{"compound": "CrHfF6", "space_group": "I4/mmm", "system": "no spin", "method": "LDA+U", "mean atomic volume [Å3/atom]": 15}